First-principles data

rhombohedral AlLaO3 (space group R-3c), neutral O vacancy, 40-atom cell, from the pure elements / SevenNet-l3i5 (machine-learned potential) / E_f: 7.29 eV
monoclinic HfZr2Ti3H6 (space group Pm) / SevenNet-l3i5 (machine-learned potential) / formation enthalpy: -0.41 eV per atom
trigonal MgCd2ZnS4 (space group P3m1), Cu_Zn center, 1 out of 4 / PBEsol (remark: doubtful: the moment doesn't fit the electron count, so bands are partly filled on this k-mesh) / net spin magnetization integrated over the cell: 0.554 Bohr magnetons / largest on-site spin moment: 0.189 Bohr magnetons
tetragonal Hf2MnCo (space group P4/mmm) / PET-MAD-S 1.6 (machine-learned potential) / mean atomic volume: 15.4 Å3/atom
(110)-oriented CsCl-type RhAl surface, thickness t = 12.7 Å / PBE / avg. NN distance rNN: 2.553 Å / slab thickness d between the centres of the outermost atoms: 10.77 Å / minimum interatomic distance: 2.500 Å
(11-20)-oriented anti-CdI2-type Ag2F surface, thickness t = 7.4 Å / PBEsol / near-Fermi-level density of states (DOS, window half-width ≈ 0.2 eV): 0.137 states/eV per atom
tetragonal TiCoGa5 (space group P4/mmm) / PBE / unit cell dimension a: 4.086 Å / cell parameter along the c axis: 6.523 Å
(11-20)-oriented rhombohedral AgInTe2 surface (space group R3m), thickness t = 4.6 Å / PBE+D3(BJ) / EA: 3.69 eV